Calculated properties

Task: estimate the BEEF-vdW result for Co$_{2}$Ni$_{3}$Al$_{3}$ [#38].
Answer: density of states within about 0.2 eV of the Fermi level 0.696 states/eV per atom, spin polarisation near the Fermi level -51.19 % and largest spin moment on one atom 0.993 μB

Q: What does optB88-vdW give for Si5C3 [P-4m2] (on the lattice of Ge5C3) (remark: doubtful: the k-mesh, or the interpolation on it, may be too coarse)?
A: The density of states within about 0.2 eV of the Fermi level is 0.253 states/eV per atom.